| compound | symmetry | theory | lattice parameter a [Å] | experiment |
|---|---|---|---|---|
| LaRu₄P₁₂ | Im3̄ | vdW-DF-cx | 8.058 | a = 8.06 Å (filled skutterudite) |